[r2SCAN+rVV10] Ba2CeZrS6 (space group P21/c): n(Ba 5p) per atom summed over filled states = 6.0, barium 5p band centre (filled states only, valence band top at zero) = -11.77 eV, n(Ce 5d) per atom summed over filled states = 2.3, n(Ce 4f) per atom summed over filled states = 1.0, cerium 4f band centre (filled states only, valence band top at zero) = -0.78 eV, n(Zr 4d) per atom summed over filled states = 2.6